Formula & Case & Method & Remark & Result \\
\hline
gaseous W(PH3) & name: (phosphine)tungsten & CCSD(T)//ωB97X-D3(BJ) & not checked against measurements & vertical detachment energy (VDE) of the structurally rearranged anion 1.46 eV \\
gaseous BF(OH2) & name: aquafluoroboron & ωB97M-V//ωB97X-D3(BJ) & not checked against measurements & anion vertical detachment energy (anion consists of loosely bound fragments) 1.30 eV \\
gaseous CCl2BrI & name: bromodichloroiodomethane & CCSD(T)//ωB97X-D3(BJ) & not checked against measurements; spin-contaminated & vertical detachment energy (VDE) of the anion 2.64 eV \\
gaseous MoCpMe(CO) & name: carbonyl(cyclopentadienyl)(methyl)molybdenum & PBE0-D3(BJ)//ωB97X-D3(BJ) & not checked against measurements & vertical detachment energy (VDE) of the anion 1.48 eV \\
gaseous Fe(CO)4 & name: tetracarbonyliron & B2GP-PLYP-D3(BJ)//ωB97X-D3(BJ) & not checked against measurements; spin-contaminated & vertical detachment energy (VDE) of the anion 2.46 eV \\
gaseous MnCp2 & name: bis(cyclopentadienyl)manganese & B2GP-PLYP-D3(BJ)//ωB97X-D3(BJ) & not checked against measurements & vertical detachment energy (VDE) of the anion 1.32 eV \\
gaseous MoCpF2 & name: (cyclopentadienyl)difluoromolybdenum & B2GP-PLYP-D3(BJ)//ωB97X-D3(BJ) & not checked against measurements & vertical detachment energy (VDE) of the anion 1.49 eV \\
gaseous BCl3(NHMe2) & name: trichloro(dimethylamine)boron & PBE0-D3(BJ)//ωB97X-D3(BJ) & not checked against measurements; the ion is at best metastable & anion vertical detachment energy (anion consists of loosely bound fragments) 2.03 eV \\
gaseous AlCl3(NHMe2) & name: trichloro(dimethylamine)aluminium & PBE0-D3(BJ)//ωB97X-D3(BJ) & not checked against measurements; the ion is at best metastable & vertical detachment energy (VDE) of the anion 1.65 eV \\
gaseous CuCl(PMe3) & name: chloro(trimethylphosphine)copper & B2GP-PLYP-D3(BJ)//ωB97X-D3(BJ) & not checked against measurements; the ion is at best metastable & vertical detachment energy (VDE) of the anion 0.29 eV \\
gaseous TaCl2I & name: dichloroiodotantalum & r2SCAN-D4//ωB97X-D3(BJ) & not checked against measurements; probably a little low, as the bonds to iodine come out too short & vertical detachment energy (VDE) of the anion 1.84 eV \\
gaseous Mo(tBu)Cl5 & name: (tert-butyl)pentachloromolybdenum & B2GP-PLYP-D3(BJ)//ωB97X-D3(BJ) & not checked against measurements; lacks the spin-orbit correction & vertical detachment energy (VDE) of the structurally rearranged anion 2.37 eV \\
gaseous Y(MeCp) & name: (methylcyclopentadienyl)yttrium & PBE0-D3(BJ)//ωB97X-D3(BJ) & not checked against measurements & vertical detachment energy (VDE) of the anion 0.57 eV \\
gaseous GeH2(PMe3) & name: dihydrido(trimethylphosphine)germanium & PBE0-D3(BJ)//ωB97X-D3(BJ) & not checked against measurements; the ion is at best metastable & anion vertical detachment energy (anion consists of loosely bound fragments) 1.37 eV \\
gaseous TaCl & name: tantalum monochloride & PBE0-D3(BJ)//ωB97X-D3(BJ) & not checked against measurements; not a one-electron transition, so may not be a spectrum's first strong band & vertical detachment energy (VDE) of the anion 1.46 eV \\
gaseous Ni(CO)3(CNMe) & name: tricarbonyl(methyl isocyanide)nickel & r2SCAN-D4//ωB97X-D3(BJ) & not checked against measurements; the double hybrid and the other functionals disagree; the ion is at best metastable & vertical detachment energy (VDE) of the anion 1.32 eV \\